Calculated properties

With r2SCAN+rVV10, we obtain for trigonal Ga2BeSbAsTe (P3m1) a compression modulus of 62 GPa.

With r2SCAN meta-GGA, we obtain for NiPt3Be2 (P4/mmm) a compression modulus of 230 GPa.

Calculations on trigonal TaLiTeO6 (P-31c) with r2SCAN meta-GGA yield a compression modulus of 70 GPa.

Calculations on Sc3AlO6 (R-3) with r2SCAN+rVV10 yield a compression modulus of 197 GPa.

Calculations on cubic In2Ir2Tm3Ho5 (F-43m) with r2SCAN meta-GGA yield a compression modulus of 73 GPa.

With r2SCAN+rVV10, we obtain for monoclinic Al2MgSiN4 (Pc) a compression modulus of 201 GPa.

With r2SCAN+rVV10, we obtain for monoclinic HfI2Cl2 (P2/c) a compression modulus of 12 GPa.

With r2SCAN+rVV10, we obtain for tetragonal VSrN2 (P4/nmm) a compression modulus of 134 GPa.